Σ5(310) Mo grain boundary with O at interstitial sites 1 and 2
functional: r2SCAN (our DFT code, relaxing)
segregation energy per defect: -2.01 eV
excess volume: 1.13 Å
specific resistance: 1.849 fΩ m²

a (11-22) grain boundary in Ru with S for its roomy atom
functional: r2SCAN (our DFT code, relaxing)
segregation energy per defect: -1.25 eV
excess volume: 0.737 Å
specific resistance: 0.6643 fΩ m²

-3%-strained Co(1 ML)/Rh(111) surface with adsorbed oxygen
functional: r2SCAN (VASP, four layers)
remark: may be unconverged
change in work function at 1/4 ML: 0.33 eV

oxygen on the (111) face of silver after a 3-langmuir dose of O2 at 350 K
functional: kinetic Monte Carlo on PET-MAD (a learned potential)
oxygen coverage: 0.16 ML

O2/Be(0001) (θ_O = 3/4 ML)
functional: PET-MAD (a learned potential)
O2 dissociation barrier: 0.00 eV
O2 dissociative adsorption energy: -10.4 eV

Σ17(410) boundary in copper whose interstice 3 is occupied by sulfur
functional: PET-MAD (a learned potential)
segregation energy per defect: -0.979 eV
boundary energy: 0.361 J/m²
excess volume: 0.853 Å

Σ3(112) twin boundary in tungsten with hydrogen atoms occupying interstitial positions 1 and 3
functional: PET-MAD (a learned potential)
segregation energy per defect: -0.554 eV
boundary energy: -0.712 J/m²
excess volume: 0.357 Å

substitutional Se on Si site 1 of plane 4, with 4 Si nearest neighbors, in sample 3 of an amorphous Ti0.50Si0.50 contact to Si
functional: PET-MAD (a learned potential, unrelaxed)
segregation energy from the bulk: 0.206 eV

As for Si in plane 4 (site 1, with 4 Si as neighbours) at a contact of amorphous Ti0.50Si0.50 on Si, sample 3
functional: HSE06 + SOC
segregation energy from the bulk: -0.153 eV
shift of the electron barrier: -0.391 eV

substitutional B on Si site 1 of plane 4, with 4 Si nearest neighbors, in sample 1 of an amorphous Ti0.50Si0.50 contact to Si
functional: HSE06 + SOC
segregation energy from the bulk: -1.09 eV
shift of the electron barrier: 0.622 eV

boron migrating through the Si⁰-Si³⁺-O linkage (entry 19, Si-Si distance 2.35 Å, Si-O-Si bond angle 140°) of a rough SiO2/Si(001) interface strained by +6.0%
functional: PET-MAD (a learned potential)
formation energy relative to the atom in crystalline Si: 1.29 eV
migration barrier: 1.40 eV

insertion of BCl into the H3C–SiF3 bond
functional: ωB97M-V (PySCF)
insertion barrier: 85.64 kJ/mol
reaction energy: -224.84 kJ/mol
singlet-triplet gap of the attacker: 253.31 kJ/mol

C hopping along Si⁰-Si²⁺-O at a Si(001)/SiO2 interface, model A (entry 47: Si-Si 2.36 Å, Si-O-Si 147°)
functional: PET-MAD (a learned potential)
energy change in the hop: 3.10 eV
migration barrier: 3.27 eV

O2/Ir(111) (clean surface)
functional: BEEF-vdW (Quantum ESPRESSO)
O2 dissociation barrier: 0.00 eV
O2 dissociative adsorption energy: -3.17 eV

O adsorbed on monolayer Be on Ir(111)
functional: PET-MAD (a learned potential)
O adsorption energy at 1/4 ML: -6.35 eV
O adsorption energy from 1/4 to 1/2 ML: -6.00 eV
O adsorption energy from 1/2 to 1 ML: -6.11 eV
upright O vibration at 1/4 ML: 501 cm⁻¹

amorphous Ti0.33(Si,Ge)0.67 contact to Si0.5Ge0.5 with Ge replaced by As at film site 5 (neighbouring atoms 3 Ti, 2 Ge and 1 Si, sample 4)
functional: r2SCAN (VASP, relaxed)
segregation energy from the bulk: -1.19 eV
shift of the electron barrier: -0.0624 eV
volume added by the dopant: -0.636 Å³

Pb atom jumping along Si(0)–Si(III)–O in Si(001)/SiO2 interface model A (entry 37, Si–Si = 2.33 Å, Si–O–Si = 143°) at strain ε = +3.0%
functional: PET-MAD (a learned potential)
formation energy relative to the atom in crystalline Si: 2.41 eV
energy change in the hop: 1.56 eV

Σ7 twist (111) grain boundary in Rh with H in hole 1 and S in hole 3 and H for its roomy atom and P for its tight atom
functional: PET-MAD (a learned potential, grain ang: 18, relaxed ang: 13)
segregation energy per defect: -0.804 eV
excess volume: 0.780 Å

amorphous Ti0.50(Si,Ge)0.50 contact to Si0.5Ge0.5 with Ge replaced by P at film site 6 (neighbouring atoms 7 Ti, 1 Ge and 1 Si, sample 4)
functional: r2SCAN (VASP, relaxed)
segregation energy from the bulk: -1.31 eV
shift of the electron barrier: 0.069 eV
volume added by the dopant: 0.234 Å³

Si migration along the Si⁰–Sn–O pathway (Sn substituted for Si³⁺) at the Si(110)/SiO2 interface (model D, entry 7, Si–Si distance 2.23 Å, Si–O–Si angle 127°)
functional: r2SCAN (CP2K, relaxed)
energy change in the hop: 1.72 eV
migration barrier: 2.51 eV

insertion of SiHCl into the H3Si–SiH3 bond
functional: OrbMol (a learned potential, on PBE0 structures)
insertion barrier: 23.26 kJ/mol
reaction energy: -176.49 kJ/mol
singlet-triplet gap of the attacker: 157.89 kJ/mol

Rh Σ11(113) with Si_i at GB site 1
functional: PET-MAD (a learned potential)
segregation energy per defect: -0.537 eV
boundary energy: -0.289 J/m²
excess volume: 1.00 Å

Σ19(331) grain boundary in Co with F at interstitial site 1
functional: r2SCAN (our DFT code, grain ang: 14, mesh ang: 32, relaxed ang: 10)
segregation energy per defect: -2.39 eV
boundary energy: -1.48 J/m²

elimination of CF2 from (H3C)3Si-CF3
functional: MP2 (Psi4, basis: jun-cc-pV(Q+d)Z)
barrier: 1.707 eV
reaction energy: 0.830 eV

Si hopping along Si⁴⁺-O-Si⁴⁺ in amorphous SiO2, model G (across 20: Si-O-Si 129°)
functional: PET-MAD (a learned potential)
energy change in the hop: -0.132 eV
migration barrier: 0.655 eV

chemisorbed oxygen on Co(0001)
functional: the mean of r2SCAN and BEEF-vdW
O adsorption energy at 1/4 ML: -2.59 eV
O adsorption energy from 1/4 to 1/2 ML: -1.70 eV
O adsorption energy from 1/2 to 1 ML: -0.842 eV
change in work function at 1/4 ML: 0.69 eV
upright O vibration at 1/4 ML: 503 cm⁻¹
energy of swapping the top two layers under oxygen: 0.00 eV/atom

(31-40) grain boundary in Ru with interstitial O at site 1
functional: r2SCAN (VASP, on a learned potential's structure, coarse mesh)
segregation energy per defect: -1.88 eV
boundary energy: 1.21 J/m²

wide sample 6 of the Si0.5Ge0.5/amorphous Ti0.50(Si,Ge)0.50 interface with Ga in place of Si at site 3 of layer 2 (surrounded by 2 Ge and 2 Si)
functional: PET-MAD (a learned potential, unrelaxed)
segregation energy from the bulk: -0.0157 eV

oxygen on the (0001) face of ruthenium after a 17-langmuir dose of O2 at 300 K
functional: kinetic Monte Carlo on r2SCAN (VASP)
oxygen coverage: 0.35 ML

O adsorbed on monolayer Al on Ru(0001)
functional: r2SCAN (our DFT code, four layers)
O adsorption energy at 1/4 ML: -4.67 eV
O adsorption energy from 1/4 to 1/2 ML: -4.63 eV
O adsorption energy from 1/2 to 1 ML: -4.79 eV
change in work function at 1/4 ML: 0.34 eV

O on a monolayer Zr skin over a Ti interlayer on Zr(0001)
functional: r2SCAN (VASP, free layers: 2, k points: 12, layers: 4)
O adsorption energy at 1/4 ML: -6.21 eV
O adsorption energy from 1/4 to 1/2 ML: -6.07 eV
O adsorption energy from 1/2 to 1 ML: -5.30 eV
change in work function at 1/4 ML: -0.26 eV
upright O vibration at 1/4 ML: 437 cm⁻¹

substitutional Sb on Si site 1 (3 Ge and 1 Si neighbors) in layer 3 of the a-Ti0.50(Si,Ge)0.50/Si0.5Ge0.5 interface (sample 7)
functional: r2SCAN (VASP, unrelaxed)
segregation energy from the bulk: -0.432 eV
shift of the electron barrier: -0.959 eV